First-principles data

| Compound | System | Method | Remark | Atomic spin population (Voronoi partitioning) [electrons] |
|---|---|---|---|---|
| 4H-SiC | silicon-site platinum, 4H polytype, charge -2, spin 1, on the hexagonal site of Si, about C3v symmetry, nucleus: Si with 4 C at 1.82 to 1.91 Å, 3.1 Å from the atom with the most spin, mean of 3 alike | r2SCAN on HSE06 geometries | the ground state is unsure | 0.006 |